Simulation summary

crystal  space group  method  remark  net moment [μB/atom]
K6ZnSe4  P6_3mc  DFT-r2SCAN  -  0.0
Ti2Si2O7  C2/m  DFT-PBEsol  -  0.0
Ba4CuGa3  Pmm2  r²SCAN+rVV10  the magnetic order is undecided  0.0
La3As2Se  Immm  r²SCAN+rVV10  -  0.0
BeSnP2  I-42d  HSE06+D3  -  0.0
CaZn2  Imma  DFT-r2SCAN  -  0.0
Li2NiMn(PO4)2  P2_1/m  r²SCAN+U  -  0.0
CaRu2As2  I4/mmm  DFT-r2SCAN  -  0.0
ZnInGaTe4  I-4  DFT-HSE06  -  0.0
GeTeS  P2_1/c  r²SCAN+rVV10  -  0.0
Cu6Mn9O20  P-1  r²SCAN+U  the magnetic order is undecided  0.8
Hf4CN  I4_1md  DFT-r2SCAN  -  0.0